We ran r²SCAN on r²SCAN+rVV10 geometries on a C atom (in C6H18HfN3; bonded to 3 H and N; one of 6 alike) of the adsorbed product of the step Ge-H* + Hf(NMe2)4 → Ge-Hf(NMe2)3* + HNMe2 on (111) face of germanium whose topmost atoms each carry a single hydrogen atom (adsorbate coverage of 0.80 per nm²) (remark: the product may have lower forms) and found that its ground-state Bader charge of C is 0.36 e, its q<sub>Bader</sub>(C) with the core hole (hole charge included) is -0.73 e, its core-hole-induced increase in the adsorbate's Bader electron count (overestimates CT) is 0.16 and its CLS_max − CLS_min for C 1s over like atoms (initial state) is 0.15 eV.
When a C atom (bonded to 3 H and N; one of 8 alike) of intact adsorbed Hf(NMe2)4 on clean (0001) surface of hexagonal La<sub>2</sub>O<sub>3</sub> (adsorbate coverage of 0.83 per nm²) is calculated with r²SCAN on r²SCAN+rVV10 geometries (remark: a little less sure, as it converged slowly), the q<sub>Bader</sub>(C) with the core hole (hole charge included) is -0.78 e and the core-hole-induced increase in the adsorbate's Bader electron count (overestimates CT) is 0.13.
When a C atom (in C5HF6O2; bonded to H and 2 C, and to 2 Ta of the surface) of reacted hexafluoroacetylacetone (enol) (split into C5HF6O2 (on Ta) and H (on Ta)) on bare θ-TaN(0001), ending in Ta (adsorbate coverage of 1.12 per nm²) is calculated with r²SCAN on r²SCAN+rVV10 geometries (remark: the surface is metastable, as it has a lower form; other products may be lower), the ground-state Bader charge of C is -0.38 e, the q<sub>Bader</sub>(C) with the core hole (hole charge included) is -1.18 e and the core-hole-induced increase in the adsorbate's Bader electron count (overestimates CT) is 0.73.
We ran r²SCAN on r²SCAN+rVV10 geometries on a C atom (bonded to 2 H, N and C, and to W of the surface) of intact adsorbed Hf(NEtMe)4 on bare W(110) surface (adsorbate coverage of 0.67 per nm²) and found that its ground-state Bader charge of C is 0.26 e, its q<sub>Bader</sub>(C) with the core hole (hole charge included) is -0.76 e and its core-hole-induced increase in the adsorbate's Bader electron count (overestimates CT) is 0.61.
We ran r²SCAN on r²SCAN+rVV10 geometries on a C atom (bonded to O and Co, and to Ir of the surface; one of 2 alike) of intact adsorbed CoCp(CO)2 on Ir(111), with a quarter layer of O in fcc hollows (2×2) (coverage 0.98 per nm²) (remark: at best metastable, as a reacted form is lower; a bond of the surface opens) and found that its ground-state Bader charge of C is 0.85 e, its q<sub>Bader</sub>(C) with the core hole (hole charge included) is 0.12 e and its core-hole-induced increase in the adsorbate's Bader electron count (overestimates CT) is 1.05.
We ran r²SCAN on r²SCAN+rVV10 geometries on a C atom (in a molecule with no bond to the surface; bonded to 3 H and C; one of 6 alike) of intact adsorbed 2,2,6,6-tetramethyl-3,5-heptanedione (enol) on hydroxylated α-Al<sub>2</sub>O<sub>3</sub>(0001) surface with 15.3 bridging OH groups per nm² (adsorbate coverage of 0.73 per nm²) and found that its ground-state Bader charge of C is 0.02 e, its q<sub>Bader</sub>(C) with the core hole (hole charge included) is -1.09 e, its core-hole-induced increase in the adsorbate's Bader electron count (overestimates CT) is 0.06 and its CLS_max − CLS_min for C 1s over like atoms (initial state) is 0.63 eV.
We ran r²SCAN on r²SCAN+rVV10 geometries on a C atom (bonded to 3 H and N; one of 6 alike) of intact adsorbed SiH(NMe2)3 on hydroxylated monoclinic ZrO<sub>2</sub> (-111) facet with 4.5 μ-OH groups per nm² (adsorbate coverage of 0.75 per nm²) (remark: a bond of the surface opens) and found that its ground-state Bader charge of C is 0.25 e, its q<sub>Bader</sub>(C) with the core hole (hole charge included) is -0.80 e, its core-hole-induced increase in the adsorbate's Bader electron count (overestimates CT) is 0.12 and its CLS_max − CLS_min for C 1s over like atoms (initial state) is 0.59 eV.
When a C atom (bonded to N and 3 C; one of 2 alike) of intact adsorbed SiH2(NHtBu)2 on clean C54-TiSi<sub>2</sub>(001) (adsorbate coverage of 0.64 per nm²) is calculated with r²SCAN on r²SCAN+rVV10 geometries (remark: the thin slab distorts; the surface is metastable, as it has a lower form; at best metastable, as a reacted form is lower), the ground-state Bader charge of C is 0.46 e and the CLS_max − CLS_min for C 1s over like atoms (initial state) is 0.33 eV.
When a C atom (in C7H11NZr; bonded to 3 H and N; one of 2 alike) of the adsorbed product of the step O-H* + O-Zr(C5H5)(NMe2)2* → (O)2Zr(C5H5)(NMe2)* + HNMe2 (earlier: ZrCp(NMe2)3 binds at O-H and loses NMe2 as HNMe2) on hydroxylated m-HfO<sub>2</sub>(-111) with terminal and bridging OH coverages of 2.3 and 2.3 nm⁻² (adsorbate coverage of 0.76 per nm²) is calculated with r²SCAN on r²SCAN+rVV10 geometries (remark: the product may have lower forms), the ground-state Bader charge of C is 0.30 e, the q<sub>Bader</sub>(C) with the core hole (hole charge included) is -0.79 e, the core-hole-induced increase in the adsorbate's Bader electron count (overestimates CT) is 0.16 and the CLS_max − CLS_min for C 1s over like atoms (initial state) is 0.24 eV.
We ran DFT-r2SCAN on an excess carbon atom in a-Ru<sub>72</sub>B<sub>28</sub> (single cell, most stable site, Ru neighbors at 2.01, 2.02, 2.04, 2.08, 2.09, 2.28 Å) (remark: a learned potential made the glass) and found that its partial charge on carbon from Bader analysis is -0.75 e, its approx. partial volume V_C is 5.3 Å3 and its largest displacement of any host atom (here B) is 0.66 angstrom.
We ran r²SCAN on r²SCAN+rVV10 geometries on a C atom (in C5H5FeO3; bonded to H, O and 2 C; one of 2 alike) of the adsorbed product of the step O-Fe(C5H5)* + O3 → O-Fe(C5H5O3)* (earlier: FeCp2 binds at O-H and loses Cp as CpH) on α-cristobalite SiO<sub>2</sub>(101) surface with 4.9 single silanol groups per nm² (adsorbate coverage of 0.61 per nm²) (remark: the product may have lower forms) and found that its ground-state Bader charge of C is 0.45 e and its CLS_max − CLS_min for C 1s over like atoms (initial state) is 0.06 eV.
We ran r²SCAN on r²SCAN+rVV10 geometries on a C atom (in C9H21O3Ti; bonded to H, O and 2 C; one of 3 alike) of the adsorbed product of the step O-H* + Ti(OiPr)4 → O-Ti(OiPr)3* + iPrOH on hydroxylated cubic bixbyite In<sub>2</sub>O<sub>3</sub>(111) (3.4 bridging OH/nm²) (adsorbate coverage of 0.56 per nm²) (remark: the product may have lower forms) and found that its ground-state Bader charge of C is 0.50 e, its q<sub>Bader</sub>(C) with the core hole (hole charge included) is -0.59 e, its core-hole-induced increase in the adsorbate's Bader electron count (overestimates CT) is 0.15 and its CLS_max − CLS_min for C 1s over like atoms (initial state) is 0.52 eV.
When a C atom (bonded to H, 2 C and Ru; C-C 1.42 to 1.43 Å, C-Ru 2.13 Å; one of 7 alike) of intact adsorbed RuCp2 on bare (10-10) face of GaN (adsorbate coverage of 1.01 per nm²) is calculated with r²SCAN on r²SCAN+rVV10 geometries (remark: partly dissociated, with a bond stretched by over 18%), the ground-state Bader charge of C is -0.13 e, the q<sub>Bader</sub>(C) with the core hole (hole charge included) is -1.20 e, the core-hole-induced increase in the adsorbate's Bader electron count (overestimates CT) is 0.31 and the CLS_max − CLS_min for C 1s over like atoms (initial state) is 0.29 eV.
When an excess carbon atom in a-Ru<sub>80</sub>P<sub>20</sub> (single cell, most stable site, Ru neighbors at 2.00, 2.01, 2.02, 2.08, 2.10, 2.24 Å) is calculated with DFT-r2SCAN (remark: a learned potential made the glass), the partial charge on carbon from Bader analysis is -0.81 e, the approx. partial volume V_C is 5.9 Å3 and the largest displacement of any host atom (here Ru) is 0.23 angstrom.
When a C atom (bonded to 3 H and C; one of 2 alike) of intact adsorbed acetylacetone (enol) on bare (110) face of In<sub>0.5</sub>Ga<sub>0.5</sub>As (adsorbate coverage of 0.69 per nm²) is calculated with r²SCAN on r²SCAN+rVV10 geometries (remark: the alloy is an ordered stand-in; less sure, as electrons probably drifted into a level that the hole pulls down), the q<sub>Bader</sub>(C) with the core hole (hole charge included) is -1.16 e and the core-hole-induced increase in the adsorbate's Bader electron count (overestimates CT) is 0.20.
We ran r²SCAN on r²SCAN+rVV10 geometries on a C atom (bonded to 3 H and N; one of 4 alike) of intact adsorbed Hf(NEtMe)4 on Si(100)-(2×1):H,OH with one of each on every dimer and all OH along the same edge of the row (adsorbate coverage of 0.42 per nm²) (remark: the surface is metastable, as it has a lower form; at best metastable, as a reacted form is lower) and found that its ground-state Bader charge of C is 0.29 e, its q<sub>Bader</sub>(C) with the core hole (hole charge included) is -0.77 e, its core-hole-induced increase in the adsorbate's Bader electron count (overestimates CT) is 0.10 and its CLS_max − CLS_min for C 1s over like atoms (initial state) is 0.55 eV.